| compound | symmetry | functional | cell volume per atom [Å³/atom] |
|---|---|---|---|
| Sc3Al4Si2 | P-62m | r2SCAN meta-GGA | 17.5 |